DFT results

HSE predicts that Sn on Hf's site next to interstitial N in monoclinic HfO2 [P21/c] (charge 0, spin 1/2, about C1 symmetry, nucleus: Hf with 6 O at 2.03 to 2.23 Å and 1 N at 2.41 Å, 2.41 Å from the atom with the most spin) (remark: the isotropic part lacks core polarization) has an A_iso(¹⁷⁷Hf) of 40.4 MHz and a ¹⁷⁷Hf anisotropic hyperfine parameter b (A∥ = a + 2b) of 5.47 MHz.